DFT (r2SCAN) gives CI4 (space group I-42m) a conduction-band effective mass of 0.91 mₑ.
rev-vdW-DF2 gives ordered MoS<sub>0.25</sub>Se<sub>0.75</sub>Te (space group Cm, #8) (shear strain of +2.4% between the [010] and [100] directions) a conduction-band effective mass of 0.59 mₑ.
hybrid DFT (HSE06) gives CsO2Cl (space group Cmcm) (-3% biaxial strain in the (100) plane) a conduction-band effective mass of 0.74 mₑ.
PBEsol+D3 predicts that CH4N2O (space group P21212) (remark: doubtful) has a conduction-band effective mass of 3.04 mₑ.
optB88-vdW predicts that Cu<sub>2</sub>BaO<sub>2</sub> (space group I4<sub>1</sub>/amd, #141) has a conduction-band effective mass of 0.32 mₑ.
rev-vdW-DF2 gives ordered GeSe<sub>0.5</sub>Te<sub>0.5</sub> (space group Pmn2<sub>1</sub>, #31) (remark: doubtful: the gap is so narrow that the bands may be inverted) a conduction-band effective mass of 0.23 mₑ.
hybrid DFT (HSE06) gives HgPbSe<sub>2</sub> (space group I-42d, #122) a conduction-band effective mass of 0.50 mₑ.
r²SCAN+D4 gives LiH<sub>3</sub>O<sub>2</sub> (space group C2/m, #12) (+0.75% equibiaxial strain in (001)) a conduction-band effective mass of 0.56 mₑ.
DFT (LDA) predicts that TiHfScKO<sub>6</sub> (space group F-43m, #216) has a conduction-band effective mass of 0.65 mₑ.
DFT (LDA) gives CdGeO<sub>3</sub> (cadmium metagermanate) (space group R-3c, #167) (at 10 gigapascals) a conduction-band effective mass of 0.21 mₑ.
GLLB-SC gives Zn<sub>3</sub>PbSSe<sub>3</sub> (space group Pmm2, #25) a conduction-band effective mass of 0.31 mₑ.
hybrid DFT (HSE06) gives Tl2TaSCl5 (space group I4mm) a conduction-band effective mass of 1.50 mₑ.
rev-vdW-DF2 gives SeO<sub>2</sub> (selenium dioxide) (space group P2<sub>1</sub>2<sub>1</sub>2<sub>1</sub>, #19) a conduction-band effective mass of 0.85 mₑ.
HSE06+D3(BJ) gives C10H6F6N2O2 (space group P-1) (at 4 GPa) a conduction-band effective mass of 1.72 mₑ.
hybrid DFT (HSE06) predicts that TaNa<sub>2</sub>CsSe<sub>4</sub> (space group I-42m, #121) has a conduction-band effective mass of 0.92 mₑ.
DFT (r2SCAN) predicts that ordered K<sub>2.5</sub>Li<sub>0.5</sub>Sb<sub>0.5</sub>As<sub>0.5</sub> (space group R3m, #160) has a conduction-band effective mass of 0.18 mₑ.